DFT results

crystal & symmetry & theory & remark & energy of mixing ΔE_mix (reference states: CaHfSb2 and SrHfSb2, both in space group R-3m) [meV atom⁻¹] \\
\hline
Sr3CaHf4Sb8 & R-3m & DFT-LDA & doubtful: it includes the strain energy of another functional's geometry & 4.270 \\